First-principles data

InGaZnO<sub>4</sub> (amorphous, low density, 5.53 g/cm³), O atom (bonded to 3 In at 2.03 to 2.19 Å), pristine structure from quench run 4 by HSE06 on r2SCAN geometries (remark: such values missed their lab check; a learned potential made the glass) → ¹⁷O C_Q -2.98 MHz